First-principles data

crystal, symmetry, system, method, remark, result
wurtzite GeC, -, at 4.5 GPa, DFT-PBEsol, -, hole mass (harmonic mean over directions) 0.471 m_e
defect chalcopyrite Ga2ZnS4, -, on the lattice of CdGa2S4, DFT (LDA), -, hole mass (harmonic mean over directions) 0.468 m_e
Al2GaBN4, I-42m, -, DFT-PBEsol, -, hole mass (harmonic mean over directions) 0.600 m_e; shear modulus (Hill average) 146.6 GPa; Young's modulus (Hill average) 362.8 GPa; elastic constant C11 355.5 GPa; elastic constant C12 166.8 GPa
zinc-blende AlAs, F-43m, at 2 GPa, rVV10, -, hole mass (harmonic mean over directions) 0.223 m_e
NaCl-type CaSe, -, -, DFT (LDA), -, hole mass (harmonic mean over directions) 0.360 m_e; shear modulus (Hill average) 37.88 GPa; Young's modulus (Hill average) 93.21 GPa; elastic constant C11 133.6 GPa; elastic constant C12 19.58 GPa
zinc-blende BP, F-43m, -1.2% biaxial strain in the (001) plane, WC, -, hole mass (harmonic mean over directions) 0.278 m_e
ZnMgSSe, P3m1, at 3 GPa, revPBE, -, hole mass (harmonic mean over directions) 0.505 m_e
AlGa2PAs2, I-4m2, -, DFT-PBEsol, -, hole mass (harmonic mean over directions) 0.171 m_e; shear modulus (Hill average) 44.63 GPa; Young's modulus (Hill average) 111.8 GPa; elastic constant C11 143.1 GPa; elastic constant C12 27.53 GPa
antifluorite Rb2Se, Fm-3m, +2.4% biaxial strain in the (001) plane, DFT-PBE, doubtful, hole mass (harmonic mean over directions) 2.592 m_e
rock-salt NaBr, -, at 4 GPa, DFT-PBE, -, hole mass (harmonic mean over directions) 0.857 m_e
K2CsP, Fm-3m, -, MS2, doubtful, hole mass (harmonic mean over directions) 0.975 m_e
cubic SrF2, -, -0.75% biaxial strain in the (110) plane, vdW-DF-cx, doubtful, hole mass (harmonic mean over directions) 2.086 m_e